At the HSE06 hybrid DFT level, a 2D slab of Bi2As2SeTe5 shows a calculated smallest direct gap of 1.398 eV.